{"compound": "reaction TiI3(g) + e⁻ → TiI2⁺(g) + I⁻(g) + e⁻", "method": "B2GP-PLYP-D3(BJ)//ωB97X-D3(BJ)", "remark": "not checked against measurements", "minimum energy thermochemically required for the reaction at 0 K [eV]": 7.86}